Within DFT (r2SCAN), monoclinic SnSi3CGe3 [Pm] (+3% biaxial strain in the (001) plane, other dimensions held) is found to have a density of states within about 0.2 eV of the Fermi level of 0.115 states/eV per atom, an energy relative to the unstrained cell of 19.95 meV/atom and a mean in-plane stress, positive in tension of 5.114 GPa.
Within DFT-PBEsol, tetragonal ordered Hf0.5Ti0.5N [P4/mmm] (+3% biaxial strain in the (001) plane) is found to have a density of states within about 0.2 eV of the Fermi level of 0.421 states/eV per atom, a mean Fermi velocity of 7.200 10⁵ m/s and a mean in-plane stress, positive in tension of 16.99 GPa.
Within r2SCAN+SOC, cubic PtLi3 [Fm-3m] is found to have a density of states within about 0.2 eV of the Fermi level of 0.298 states/eV per atom and a mean Fermi velocity of 6.689 10⁵ m/s.
trigonal PtCoIrSi6 [P3m1] (at 4.5 GPa) was studied in DFT-PBEsol, where its density of states within about 0.2 eV of the Fermi level equals 0.249 states/eV per atom.
Within DFT-PBE, ZrTiSi2 [Pmn21] (+1% biaxial strain in the (001) plane) is found to have a density of states within about 0.2 eV of the Fermi level of 0.287 states/eV per atom.
Within DFT-PBE, rhombohedral CrTi4N5 [R-3m] (at 3 GPa) is found to have a density of states within about 0.2 eV of the Fermi level of 0.427 states/eV per atom, a spin polarisation near the Fermi level of -4.00 % and a largest spin moment on one atom of 2.233 μB.
orthorhombic VTiO4 [Cmmm] (-0.5% uniaxial strain along [001]) was studied in PW91, where its density of states within about 0.2 eV of the Fermi level equals 0.464 states/eV per atom, its spin polarisation near the Fermi level equals 94.86 % and its largest spin moment on one atom equals 0.910 μB.
Within LDA+SOC, hexagonal SiGa [P63/mmc] is found to have a density of states within about 0.2 eV of the Fermi level of 0.416 states/eV per atom and a mean Fermi velocity of 12.06 10⁵ m/s.